Formula, Symmetry, System, Theory, Remark, Result
rhombohedral GeGaSbS4, "R3m, #160", -, DFT-LDA, doubtful, mean density of states in a window of roughly ±0.2 eV centred on EF 0.162 states/eV per atom
orthorhombic Ti2SiGe, "Pmmm, #47", -, GGA-PBEsol, -, mean density of states in a window of roughly ±0.2 eV centred on EF 0.588 states/eV per atom
Hf2Zr2NbC3N2, Imm2, -1.5% biaxial strain in the (100) plane, GGA-PBEsol, -, mean density of states in a window of roughly ±0.2 eV centred on EF 0.260 states/eV per atom; strain energy per atom 10.12 meV per atom; half-trace of the in-plane stress tensor (compression negative) -9.246 GPa
tetragonal CaNiGeH, "P4/nmm, #129", -, GGA-PBEsol, -, mean density of states in a window of roughly ±0.2 eV centred on EF 0.356 states/eV per atom